Computed values

We ran HSE06 on Ag2Au2Sn (Cm, monoclinic) and found that its calculated band gap is 0.0 eV.
When Zr3PtS3Se5 (P3m1, trigonal) is calculated with r2SCAN+rVV10, the calculated band gap is 0.3 eV.
When LaZnAs (P3m1, trigonal) (lattice fixed to that of LaAuAs) is calculated with HISS+SOC, the calculated band gap is 0.0 eV.
We ran LDA on Zr3AuZn2 (P4mm) and found that its calculated band gap is 0.0 eV.
When InN (R3m, rhombohedral) is calculated with r2SCAN+D3(BJ), the calculated band gap is 0.0 eV. Experimentally, InN (wurtzite, P63mc) has a band gap of 0.7 eV (298 K, approximate).
When B2 LuZn is calculated with rev-vdW-DF2, the calculated band gap is 0.0 eV.
We ran HSE06 on Ag2ZnSnS4 (I-42m) (-0.5% biaxial strain in the (110) plane) and found that its calculated band gap is 1.4 eV.
We ran HSE06 on Mg2HgZn5Se8 (P3m1, trigonal) and found that its calculated band gap is 1.5 eV.
When BeMg4Se3Te2 (Imm2) is calculated with PBEsol, the calculated band gap is 1.8 eV.
We ran HSE06 on BaAl2ZrO6 (P-3m1, trigonal) and found that its calculated band gap is 3.7 eV.
We ran r²SCAN on Sr2Bi2O7 (Imma, orthorhombic) (-0.5% (010) biaxial strain) and found that its calculated band gap is 0.8 eV.
We ran HSEsol on Ca3SnSe4 (P4/mmm, tetragonal) ((001) plane strained biaxially by -2.4%, remaining dimensions unchanged) and found that its calculated band gap is 0.3 eV.
We ran PBEsol on CoPd3 (P4/mmm) (+2% biaxial strain in the (001) plane) and found that its calculated band gap is 0.0 eV.
We ran HSE06 on ScZn5 (F-43m, cubic) (lattice fixed to that of ScCu5) and found that its calculated band gap is 0.0 eV.
When Cd2Zn3S4Se (R3m, rhombohedral) is calculated with HSE06, the calculated band gap is 2.4 eV.
When HfCuAg (I4mm, tetragonal) (lattice fixed to that of HfAuAg) is calculated with HSE06, the calculated band gap is 0.0 eV.
When CdSbBr (P21/m, monoclinic) is calculated with HSE06+D3(BJ), the calculated band gap is 1.3 eV.
When HfIrCu (Cmcm, orthorhombic) (-0.75% (010) biaxial strain) is calculated with r2SCAN+rVV10, the calculated band gap is 0.0 eV.
When ZrTaC2 (P4mm, tetragonal) is calculated with MS2, the calculated band gap is 0.0 eV.
We ran BEEF-vdW on Pb5SSe4 (I4/mmm) and found that its calculated band gap is 0.6 eV.
We ran LDA on CdHgZn2S4 (P-42m, tetragonal) (+3.6% shear, axes [110] and [001]) and found that its calculated band gap is 0.7 eV.
When RbCaAt3 (P63/mmc, hexagonal) (lattice fixed to that of CsCaAt3) is calculated with DD-r2SCANH, the calculated band gap is 4.5 eV.
We ran PBEsol on MgZnSSe (Pmm2, orthorhombic) and found that its calculated band gap is 2.0 eV.
When SrAg2Al3 (P6/mmm, hexagonal) (lattice fixed to that of SrPd2Al3) is calculated with HISS, the calculated band gap is 0.0 eV.